DFT results

Zr2Ta5C7 in C2/m, neutral Zr-on-Ta antisite (site 3 of 3), 28-atom cell, from the pure elements; DFT-r2SCAN; formation energy -0.63 eV
Sn4SSe7, neutral Sn vacancy (site 4 of 4) in a sheet, 36-atom cell, from the pure elements; MACE-MPA-0 (machine-learned potential); formation energy 3.25 eV